With AM05, we obtain for BaCa2S3 (space group P-3m1) a direction-averaged optical dielectric constant of 5.252.
With HSE06@PBE, we obtain for Cd$_{10}$SSe$_9$ (space group Cm) (under +4.5% shear between [010] and [100]) a computed bandgap energy of 1.3 eV.
Calculations on SnSiO$_4$ (space group P2) ((100) in-plane biaxial strain of +1.6%, no out-of-plane cell relaxation) with rigid-ion Morse (force field) yield a ΔE vs. the undeformed cell of 1.861 meV/atom and a mean in-plane stress (negative in compression) of 1.231 GPa.
With r2SCAN, we obtain for MoWN$_2$ (space group Imm2) (under uniaxial strain of +2% in the [100] direction) an a-axis length of 2.920 Å, a length of lattice vector b of 5.709 Å, a lattice parameter c of 4.941 Å, a ρ of 12.41 g/cm3, a mean NN distance of 2.164 Å and a minimum first-shell distance around Mo of 2.159 Å.
Calculations on Zr$_3$Ge$_3$N$_8$ (space group R3) (ε$_{biax}$ = -2% in the (0001) plane) with PBEsol yield a computed smallest valence-to-conduction band gap at the same k-point of 2.450 eV.
With SevenNet-l3i5 (machine-learned potential), we obtain for Zr3TiO8 (space group Amm2) a V/N of 11 A^3/atom.
Calculations on AgPO3 (space group R3m) with rev-vdW-DF2 yield a harmonic mean of the directional hole effective masses of 2.630 m_0.
With PBE, we obtain for TiCrN$_2$ (space group P4/mmm) (under uniaxial strain of -2% in the [001] direction) an average transverse strain of 0.306 %.
With r2SCAN, we obtain for GaScN$_2$ (space group P4/mmm) (in the unit cell of ScInN$_2$) (remark: doubtful) a density of states within about 0.2 eV of the Fermi energy of 0.043 states/eV per atom.
Calculations on Al$_3$YN$_4$ (space group Cmmm) (ε$_{biax}$ = +1.5% in the (001) plane) with PBE yield a V/N of 10 A^3/atom.
With PBEsol, we obtain for AlYO$_3$ (space group R-3c) (under uniaxial strain of +1.5% in the [0001] direction) a ΔE vs. the undeformed cell of 2.185 meV/atom and a uniaxial stress σ (positive in tension) of 4.898 GPa.
Calculations on alpha-MgCl$_2$ with LDA yield an arithmetic mean of the Voigt and Reuss shear moduli of 13.59 GPa, an isotropic Young's modulus in the Voigt–Reuss–Hill (VRH) scheme of 34.40 GPa, a second-order elastic constant C$_{11}$ of 76.63 GPa, a second-order elastic constant C$_{12}$ of 19.99 GPa and a second-order elastic constant C$_{13}$ of 9.29 GPa.